Calculated properties

| Compound | Space group | System | Theory | Remark | Result |
|---|---|---|---|---|---|
| the aqueous oxidation of the Ge-Si bond of GeH2(SiH3)-SiH3 (a cluster model of SiGe) by HO2⁻ | - | 6 further explicit waters, etchant at 1 mol/L, multistep oxidation | ωB97M-V/C-PCM//B3LYP-D4 | this method missed its lab check | ΔG(separated reactants → reactant complex) at 25 °C 28.8 kJ mol⁻¹; relative Gibbs energy of TS1 (Si-O formation, 25 °C, separated reactants taken as zero) 30.2 kJ mol⁻¹; ΔG of the pre-cleavage intermediate measured from the separated reactants at 25 °C 9.3 kJ mol⁻¹; Gibbs energy of the second transition state relative to the separated reactants (Ge-O forms, Ge-Si breaks, O-O breaks and H transfer, 25 °C) 46.5 kJ/mol; ΔGPC relative to isolated reactants (T = 25 °C) -420.6 kJ mol⁻¹ |
| gaseous Ga(NHMe)3 | - | name: tris(methylamido)gallium | ωB97M-V//ωB97X-D3(BJ) | the ion is at best metastable | Ga 4p contribution to the orbital occupied by the extra electron at the optimized anion geometry 36 %; N 2p contribution to the orbital occupied by the extra electron at the optimized anion geometry 22 %; Ga 4s contribution to the orbital occupied by the extra electron at the optimized anion geometry 20 %; H 1s contribution to the orbital occupied by the extra electron at the optimized anion geometry 4 %; contribution from outside the free atoms' occupied shells to the extra electron's orbital in the optimised anion 13 %; rms radius of the added electron's orbital at the anion equilibrium geometry 2.4 Å |
| anatase TiO₂ co-doped with 2 Al on Ti and 2 Cl on O sites per 8 formula units | - | lowest arrangement found, stress-free, space group P-1 | r2SCAN+rVV10 | not checked against measurements | smallest lattice constant 3.705 Å; middle lattice parameter 3.707 Å; largest unit cell length 11.334 Å; V per formula unit 38.64 Å3; largest displacement magnitude u_max from ideal positions 0.95 Å |
| amorphous In-Ga-Zn-O (In:Ga:Zn = 1:1:4) | - | O atom (bonded to 1 In, 1 Ga and 2 Zn at 1.93 to 2.22 Å), defect-free, quenched sample 3 | LAK on r2SCAN geometries | such values missed their lab check; a learned potential made the glass | ¹⁷O QCC (C_Q) -3.10 MHz |
| F_O in amorphous In-Ga-Zn-O (In:Ga:Zn = 1:2:1) | - | at an O site originally bonded to Ga at 1.84 Å, Ga at 1.87 Å, Zn at 2.33 Å | HISS | a learned potential made the glass; not checked against measurements; one site in one model | energy of the oxygen vacancy filling reaction with half a molecule of F₂ (defect charge 0 unfilled and +1 filled, Fermi level at the conduction band minimum, negative if favoured) -4.46 eV; energy of the oxygen vacancy filling reaction with half a molecule of F₂ (defect charge +2 unfilled and +1 filled, Fermi level at the conduction band minimum, negative if favoured) -5.39 eV |
| N_O+H near the a-SiO₂/a-InGaZnO₄ interface (model 2) | - | 1.8 Å into the amorphous SiO2 from interface 1 | DFT-HSE06 | one site in one model; the passivant doesn't stay bonded at the defect; this method missed its lab check | isotropic N-14 hyperfine coupling constant of the atom with the largest spin density, charge state +1 27.3 MHz |
| Na_Ta substitutional defect in amorphous TaC | - | mean over sites | DFT-r2SCAN | not checked against measurements; a learned potential made the glass; some hops end in hardly any well; only 2 sites gave a value; sites were chosen for an easy hop of the host's atom | hopping barrier to a neighbouring vacant Ta site 0.60 eV |
| adsorbed HCOO on Mo(110) with preadsorbed F at 7.1 atoms/nm² | - | 1.12 nm² cell | optB88-vdW//rev-vdW-DF2 | the same calculation in rev-vdW-DF2 missed its lab check on clean surfaces; the layer rearranges into a higher form than its reference, and a lower one may exist | reaction energy to form it from the gases H₂O, CH₄ and H₂ 0.20 eV; change in adsorption energy relative to the clean surface (positive = weaker binding) 0.45 eV |
| gas-phase EI fragmentation SiOCl(OH) + e⁻ → [SiO(OH)]⁺ + Cl + 2e⁻ | - | - | CCSD(T)//ωB97X-D3(BJ) | not checked against measurements | minimum energy thermochemically required for the reaction at 0 K 13.58 eV |
| dissociative electron attachment to gas-phase GeH(NH₂) yielding H⁻ and Ge(NH₂) | - | - | PBE0-D3(BJ)//ωB97X-D3(BJ) | not checked against measurements | minimum energy thermochemically required for the reaction at 0 K 2.24 eV |
| polar orthorhombic (Pca21) Hf0.5Zr0.5O2 with Gd on 3.12% of the cation sites, Ga on 3.12% of the cation sites and compensating vacancies on 1.56% of the O sites | - | stress-free, one quasi-random Hf15Zr15GdGaO63 cell | DFT-r2SCAN | - | εr^S (static, mean) 24.6; static dielectric constant along the long a axis at fixed strain 20.8; constant-strain static dielectric constant, b-axis component 25.8; εcc(0) at fixed strain, c being the polar axis 27.2 |
| Pd2Si | P-62m | jump of one host Pd atom into a neighboring Pd vacancy, 2.85 Å jump with fractional vector 0.26, 0.39, 0.5, from the 3f Pd site to the 3g Pd site | PBEsol + a wind-force scattering model | the same calculation in r2SCAN missed its lab check; the crystal distorts easily, so it may depend on the cell; may depend on the cell's size; another atom leaves its site on the way; its sign is often wrong in transition metals | wind effective charge–resistivity product K for current along the hop direction (negative if the atom is pushed with the electrons) -79 micro-ohm cm |
| Au | Fm-3m | free-standing 0.48 nm diameter [110] nanowire, 3 atoms per repeat | RPBE on rescaled r2SCAN geometries | this method missed its lab check on elements' work functions | Φ 5.26 eV |
| wurtzite AlN | P63mc | As on N's site, charge +2, spin 1, about Cs symmetry, nucleus: N with 4 Al at 1.85 to 1.91 Å, 3.13 Å from the atom with the most spin, mean of 2 alike | r2SCAN on HSE06 geometries | - | ¹⁴N NQCC -0.47 MHz; net unpaired spin inside the atomic Voronoi polyhedron 0.101 electrons |
| gaseous GeMeCl3⁻ | - | doublet, anion of: trichloro(methyl)germane | ωB97X-D3(BJ) | - | lowest Hirshfeld atomic spin density among the Cl atoms 0.08; maximum Hirshfeld net spin (α − β) at any one chlorine centre 0.19 |
| surface dissociation step C₂H₂(ad) → 2 CH(ad) on iridium(211) | - | - | optB88-vdW//rev-vdW-DF2 | the same calculation in rev-vdW-DF2 missed its lab check | forward activation barrier from the adsorbed reactant 1.16 eV; apparent activation energy relative to the gas-phase reactant -2.05 eV |
| p(2×2)-reconstructed Si(100) slab (initially adsorbate-free, tilted dimers) with F added at a surface density of 1.7 nm⁻² | - | recoil ejection of SiF from the surface, kick along the outward normal to the group SiF as a whole, which has 3 Si-Si bonds to the surface and whose Si lies 1.51 Å below the highest atom, 1.18 nm² cell at 0 K | HSE06 on r2SCAN geometries | the same calculation in r2SCAN missed its lab check on differences between elements' cohesive energies | ΔE for removal of neutral SiF to infinity (all atoms frozen) 6.19 eV |
| atomic sulfur (one atom) on a pristine freestanding monolayer h-BN nanosheet | - | - | rev-vdW-DF2 on r2SCAN+rVV10 geometries | barely checked against measurements | binding energy Eb at the lowest-energy site (with respect to the isolated atom, positive for binding) 0.97 eV |
| the gas-phase dissociative ionization e⁻ + RuCpEt → RuCp + C2H5⁺ + 2 e⁻ | - | - | r2SCAN-D4//ωB97X-D3(BJ) | not checked against measurements | minimum energy thermochemically required for the reaction at 0 K 11.36 eV |
| 4H-SiC | P63mc | As on Si's site next to a vacancy of C, on the hexagonal site of Si and the quasi-cubic site of C, net spin 0 μB at charge +3 and 1 μB at charge +2 | DFT-r2SCAN | the pair isn't bound at some charges; such barriers missed their lab check, and real ones can be far lower | Marcus barrier for electron capture in charge state +3 1.79 eV; classical hole-capture energy barrier from the crossing of the configuration-coordinate curves, initial charge +2 0.01 eV; Eb (Marcus), hole capture, q = +2 0.01 eV |
| isolated Ne⁰–V⁰ atom pair | - | lowest electronic state found, spin-unrestricted | scalar-relativistic Hartree-Fock | unlike r2SCAN's | Nα − Nβ at R = 2.4 Å 3; Nα − Nβ at R = 2.6 Å 3 |
| amorphous In-Ga-Zn oxide (In:Ga:Zn = 4:2:3) | - | O atom (bonded to 1 Ga and 2 Zn; 3.10 Å from the defect) at an O vacancy holding one H (charge -1; as H on metal; the missing O was bonded to 2 In and 2 Zn; nearest metals Zn at 1.8 Å, Zn at 1.9 Å, In at 2.1 Å, In at 2.5 Å and Zn at 3.6 Å) | DFT-r2SCAN | not checked against measurements; a learned potential made the glass; it may ionize in a larger cell; metals trap two of the electrons, and in HSE06 such forms are almost never as stable as charge +1; without the cell's charged background, about 0.2 eV higher per unit of positive charge; with the core hole its sign may differ | O 1s binding energy shift in the initial-state approximation, relative to the O mean in the pristine film -0.14 eV; O 1s binding energy shift in the initial-state approximation, relative to the same atom without the defect 0.24 eV |
| bare tungsten(110) | - | reaction [C8H20NSi]* + Hf(NMe2)4 → NMe2* + [C8H20NSi]Hf(NMe2)3* (Hf(NMe2)4 = tetrakis(dimethylamido)hafnium) at a full inhibitor layer of butyl(dimethylamino)dimethylsilane (bound by SiMe2(nBu)(NMe2) → SiC8H20N* + ½ H2; 2.0 per nm²), less one molecule per cell,, 1.48 nm² cell, gas at 10 Pa | transition-state theory on optB88-vdW//r2SCAN+rVV10 | not checked against measurements; an unconfirmed saddle; with estimated vibrations | log10 of the first-order rate constant for reaction of the adsorbed species, in s⁻¹, at 250 °C -11.9 |
| bare, unpassivated NiSi(010) (space group No. 62, Pnma setting, b shortest) | - | intact adsorbed acetylacetone (enol), coverage 0.89 per nm² | r2SCAN on r2SCAN+rVV10 geometries | the thin slab distorts; the surface is metastable, as it has a lower form | surface work function in the presence of the adsorbate 3.84 eV |
| Hf-O bond breaking by HF(aq) in HfO₂ modeled as a Hf(OH)₃-OHf(OH)₃ cluster | - | 3 further explicit waters, etchant at 1 mol/L, a path on which the metal first binds the new group | ωB97M-V/C-PCM//B3LYP-D4 | this method missed its lab check; the change with temperature is unreliable; the metal has fewer neighbors than in many solids, so may react far more easily than its film; the metal may hold too few waters; ωB97M-V's barriers on metals are below measured ones; forms with a further bridge, which can be much lower, were left out | log10 of the pseudo-first-order Eyring rate constant per bond in s⁻¹ at 80 °C and 1 mol/L etchant 2.4 |
| Ru_Rh at the Σ3 (111)[1-10] STGB in CsCl-type RhAl | - | one solute atom per 0.61 nm² | RPBE | not checked against measurements | energy of the solute at its most stable segregation site minus that on a substitutional site in bulk RhAl 0.27 eV |
| CoF₂⁻ + O dissociation channel of electron attachment to an isolated CoOF₂ molecule | - | - | B2GP-PLYP-D3(BJ)//ωB97X-D3(BJ) | not checked against measurements; spin-contaminated | minimum energy thermochemically required for the reaction at 0 K 0.74 eV |
| isolated neutral O–O diatomic system | - | lowest electronic state found, relative to the separate atoms | scalar-relativistic ωB97M-V | not checked against measurements | V(r = 0.8 Å) 14.09 eV; V(r = 0.9 Å) 2.722 eV; V(r = 1 Å) -2.654 eV; V(r = 1.1 Å) -4.839 eV |
| gas-phase ion-pair dissociation e⁻ + AlCl(NH₂)₂ → Al(NH₂)₂⁺ + Cl⁻ + e⁻ | - | - | PBE0-D3(BJ)//ωB97X-D3(BJ) | not checked against measurements | minimum energy thermochemically required for the reaction at 0 K 8.31 eV |
| alpha-GaN | - | complex of a fluorine substitutional on nitrogen and a boron substitutional on gallium, in its lowest form at each charge | DFT-r2SCAN | not checked against measurements | lowest principal value of the force dipole tensor at defect charge q = 0 (positive when it dilates the crystal) -19.6 eV; P2 (q = 0), elastic dipole tensor eigenvalue with P1 ≤ P2 ≤ P3 (positive for expansion) -19.6 eV; highest principal component of the elastic dipole tensor, P_max (charge state 0, positive for expansion of the host) 12.7 eV |
| pristine RuAl (110) facet | - | surface Ru atom (bonded to 6 Al and 4 Ru, and to 2 C of the adsorbate; 0.2 Å above the adsorbate-free surface's top heavy atom; one of 2 alike) beside intact adsorbed Cr(CO)6, coverage 1.00 per nm² | r2SCAN ΔSCF on r2SCAN+rVV10 geometries | its lab check passed, but had no case like this; at best metastable, as a reacted form is lower | Ru 3d5/2 CLS relative to the substrate component 0.53 eV; Ru 3d5/2 XPS shift due to initial-state effects, measured from the substrate's own peak 0.46 eV; final-state relaxation term in BE(Ru 3d5/2) − BE(substrate Ru 3d5/2) 0.07 eV |
| gaseous NI | - | name: nitrogen monoiodide | ωB97M-V//ωB97X-D3(BJ) | spin-contaminated | contribution of iodine 5p atomic orbitals to the molecular orbital that loses an electron on vertical ionization 75 %; contribution of nitrogen 2p atomic orbitals to the molecular orbital that loses an electron on vertical ionization 24 %; root-mean-square radius of the orbital emptied on vertical ionisation 1.6 Å |